In-Zn-O in the amorphous phase (In:Zn at. ratio 5:1), O atom (neighbours In at 2.10 Å (which has 6 O), In at 2.19 Å (6 O), In at 2.29 Å (6 O), In at 2.39 Å (6 O)), defect-free, quenched sample 6, 1 eV broadening, energy scale calibrated to ZnO's measured peak / LAK with a full core hole on r2SCAN geometries (remark: not checked against measurements; a learned potential made the glass) / maximum cross-section σ_max of the 1st of 5 O K-edge absorption peaks: 1.02 Mb / oxygen K-edge photoabsorption cross section at peak 2 of 5: 0.52 Mb / O K-edge absorption cross section at the 3rd of 5 peaks: 0.76 Mb / photoabsorption cross-section σ at O K-edge peak 4 of 5: 0.59 Mb / photoabsorption cross-section σ at O K-edge peak 5 of 5: 0.36 Mb
amorphous Ga-Zn oxide (Ga:Zn = 1:2), O atom (neighbours Ga at 1.85 Å (which has 4 O), Zn at 1.93 Å (4 O), Zn at 1.94 Å (4 O)), defect-free, quenched sample 7, 1 eV broadening, energy scale calibrated to ZnO's measured peak / r2SCAN with a full core hole (remark: not checked against measurements; a learned potential made the glass) / maximum cross-section σ_max of the 1st of 2 O K-edge absorption peaks: 1.18 Mb / oxygen K-edge photoabsorption cross section at peak 2 of 2: 0.49 Mb
In-Ga-O in the amorphous phase (In:Ga at. ratio 3:1), O atom (neighbours In at 2.03 Å (which has 4 O), In at 2.11 Å (5 O), In at 2.13 Å (6 O); 3.08 Å from the defect) at an O vacancy (charge +2; the missing O was bonded to 2 In and 1 Ga; nearest metals Ga at 2.0 Å, In at 2.5 Å, In at 3.0 Å, In at 3.2 Å and Ga at 3.4 Å), 1 eV broadening, energy scale calibrated to ZnO's measured peak / r2SCAN with a full core hole (remark: not checked against measurements; a learned potential made the glass; includes a lasting rearrangement of the glass) / maximum cross-section σ_max of the 1st of 4 O K-edge absorption peaks: 0.74 Mb / oxygen K-edge photoabsorption cross section at peak 2 of 4: 0.80 Mb / O K-edge absorption cross section at the 3rd of 4 peaks: 0.78 Mb / photoabsorption cross-section σ at O K-edge peak 4 of 4: 0.37 Mb
amorphous In-Zn oxide (In:Zn = 2:1), O atom (of a hydroxyl; neighbours Zn at 2.06 Å (which has 4 O), In at 2.23 Å (6 O), In at 2.31 Å (6 O); H at 0.980 Å; 0.98 Å from the defect) at interstitial H (charge +1; as a hydroxyl; nearest metals In at 2.6 Å, Zn at 2.6 Å, In at 2.7 Å, In at 3.1 Å and In at 3.2 Å), 1 eV broadening, energy scale calibrated to ZnO's measured peak / LAK with a full core hole on r2SCAN geometries (remark: not checked against measurements; a learned potential made the glass; includes a lasting rearrangement of the glass) / O K-edge peak absorption cross section (single peak): 1.27 Mb